{"compound": "F-43m CdSe(100) on P-4m2 CdZnTe2(001) [zincblende (100)], fit 4", "method": "r²SCAN+rVV10 with dielectric-dependent hybrid r²SCAN band edges", "remark": "not checked against measurements", "valence band discontinuity ΔEv (positive if higher in the film) [eV]": -0.82, "conduction band discontinuity ΔEc (positive if higher in the film) [eV]": -0.87}